{"formula": "(001) surface of CuCl2", "case": "reaction Cu* + 2 Cl* + CH3COOH(g) → Cu vacancy + CuCl(CH3COO)(g) + HCl(g) at a top Cu atom (originally bonded to 4 Cl), 1.67 nm² cell", "xc": "RPBE//r²SCAN+rVV10", "remark": "r2SCAN+rVV10 missed its lab check on which materials etch; a lower magnetic state may exist; its electronic state is in doubt", "net reaction energy per atom removed [eV]": 1.43}
{"formula": "ZnO", "case": "S-on-O substitution paired with a Zn-site vacancy (S_O–V_Zn), charge -1, spin 1/2, about Cs symmetry, nucleus: Zn with 3 O at 1.95 to 1.96 Å and 1 S at 2.30 Å, 2.3 Å from the atom with the most spin, mean of 2 alike", "xc": "PBEsol on HSE06 geometries", "remark": "this charge is never the stable one", "CQ(⁶⁷Zn) [MHz]": 11.0, "Voronoi atomic spin population ρ [electrons]": 0.023}